First-principles data

TiN(111)/o-Hf0.5Zr0.5O2/TiN(111) capacitor with 5.6 excess O atoms/nm², Zr atom (bonded to 6 O at 2.05 to 2.26 Å and 1 F at 2.25 Å; bonded to the added F; 3.0 Å into the orthorhombic Hf0.5Zr0.5O2 from the electrode's outer plane that the polarization points away from) at interstitial F (2.1 Å into the orthorhombic Hf0.5Zr0.5O2 from the electrode's outer plane that the polarization points away from) in a stack | LAK ΔSCF on r2SCAN geometries (remark: atoms' shifts narrowly missed their lab check; one small model of the interface; the oxide has a head-to-head domain wall; a final state screened by an electron from the metal, up to 1 eV under the poorly screened one; the oxide's binding energies are probably too high) | Zr 3d chemical shift with respect to ZrF4 vapour (solid's binding energy from the Fermi level, vapour's from the vacuum level): -9.00 eV
(010)-oriented monoclinic ZrO2 between two (001)-oriented TiN electrodes with O added at an areal density of 5.5 nm⁻², Zr atom (bonded to 7 O at 2.05 to 2.34 Å; 3.5 Å from the defect's centre; 3.2 Å into the monoclinic ZrO2(010) from the electrode's outer plane) at Y on Zr's site (2.9 Å into the monoclinic ZrO2(010) from the electrode's outer plane) in a stack | PBEsol ΔSCF on r2SCAN geometries (remark: atoms' shifts narrowly missed their lab check; one small model of the interface; a final state screened by an electron from the metal, up to 1 eV under the poorly screened one; the oxide's binding energies are probably too high) | Zr 3d chemical shift with respect to ZrF4 vapour (solid's binding energy from the Fermi level, vapour's from the vacuum level): -8.94 eV